{"compound": "monoclinic NaAg₂CeCl₆", "space_group": "P2₁/c", "method": "r2SCAN+U", "occupied Cl 3p band center relative to the valence band maximum [eV]": -3.16}